Computed values

Formula, System, Method, Remark, C_Q (e²qQ/h) of ¹⁷O [MHz]
In2O3 in the amorphous state, "O atom (bonded to 4 In; 3.63 Å from the defect) at an O vacancy (charge 0; the missing O was bonded to 4 In; nearest metals In at 1.9 Å, In at 2.0 Å, In at 2.4 Å, In at 2.5 Å and In at 3.6 Å)", LAK on r2SCAN geometries, such values missed their lab check; a learned potential made the glass; it may ionize in a larger cell, 1.34